DFT results

We ran DFT (LDA) on cohenite (Fe$_{3}$C) (uniaxial ε_[001] = +2%, ε$_{⊥}$ = 0) and found that its near-Fermi-level density of states (DOS, window half-width ≈ 0.4 eV) is 0.807 states/eV per atom, its electron spin polarization in an energy window around E$_{F}$ is -33.17 % and its largest atomic spin magnetic moment is 2.115 Bohr magnetons.

We ran PBE+U on Rb4Mn3CuF12 (Amm2) and found that its volume per atom is 15.6 Å3/atom.